First-principles data

Task: estimate the PBEsol+DMFT result for KNiAu3C6N6 (P312, No. 149).
Answer: maximum long-time d-shell magnetic moment in the paramagnetic phase 1.794 μB and largest instantaneous d-shell magnetic moment 1.865 μB

Q: What does SCAN0 give for the barium manganese tungsten oxide Ba3Mn2WO9 (P-3m1, No. 164)?
A: The maximum local spin moment is 4.040 μB.

Q: What does DFT-PBEsol give for Sc4TiN5 (I4/mmm)?
A: The mean atomic volume is 11 Å3/atom.

Task: estimate the HSE12 result for the (110) surface plane of rock salt GaN (Fm-3m, No. 225) (10.5 Å film).
Answer: ionisation energy 5.4 eV
In experiments on GaN (P63mc), the ionisation energy is 7.5 eV (p-type; sum of electron affinity and band gap).

Task: estimate the DFT-r2SCAN result for a neutral Br-on-I antisite in Cu2HgBr3I (Cm, No. 8) (35-atom cell).
Answer: average outward displacement of the defect's nearest neighbors -0.046 Å and maximum host-atom displacement 0.073 Å

Task: estimate the AM05 result for the (100) surface of SrRhZn (P4/nmm) (4.5 Å film).
Answer: work function 2.1 eV

Task: estimate the PET-OMat-S (machine-learned potential) result for a neutral native La interstitial in La-Zn-Al compound LaZn2Al2 (I4/mmm, No. 139) (25-atom cell, from the pure elements).
Answer: defect formation enthalpy ΔH_f 5.3 eV

Task: estimate the DFT-HSE06 result for the (110) surface plane of Mg3BN3 (P4/mmm, No. 123) (6.5 Å film).
Answer: surface energy γ 0.8 J m⁻²

Q: What does DFT-HSE06 give for Ge replacing Al in Sc-Zr-Al compound Sc9ZrAl2 (P4/mmm, No. 123) (1 in 4)?
A: The N(E) within ~0.4 eV of E_F is 0.972 states/eV per atom.

Q: What does DFT-PBEsol give for the (10-10) surface plane of Mo-Ni compound MoNi3 (P6_3/mmc, No. 194) (4.3 Å film)?
A: The N(E) within ~0.2 eV of E_F is 0.783 states/eV per atom.

Q: What does r2SCAN+SOC give for the (100) surface plane of Ag-In-Sn compound Ag2In3Sn2 (C2/m, No. 12) (8.3 Å film) (remark: doubtful: it includes the strain energy of another functional's geometry)?
A: The surface energy γ is 0.4 J m⁻².

Task: estimate the r2SCAN+D3(BJ)-ATM result for the (10-11) surface plane of Ce2N2Se (P-3m1, No. 164) (6.1 Å film) (remark: doubtful: it includes the strain energy of another functional's geometry).
Answer: surface energy γ 1.5 J m⁻²

Task: estimate the PET-OMat-S (machine-learned potential) result for a neutral Zr vacancy in ZrTa2 (Fd-3m) (24-atom cell, Ta-rich).
Answer: defect formation enthalpy ΔH_f 4.3 eV

Task: estimate the DFT-PBEsol result for a (100) film of VW (about 8 Å thick).
Answer: total magnetic moment per atom 0.3 Bohr magnetons per atom

Q: What does DFT (LDA) give for Br replacing S in HfSTe (P2_1/m, No. 11) (1 in 8)?
A: The theoretical energy gap between occupied and unoccupied states is 0.000 eV.

Q: What does DFT-HSE06 give for the cesium silver chromium telluride Cs2Ag2CrTe4 (C2/m, No. 12)?
A: The N(E) within ~0.4 eV of E_F is 0.310 states/eV per atom, the spin polarization near the Fermi level is 16.62 % and the maximum local spin moment is 3.539 μB.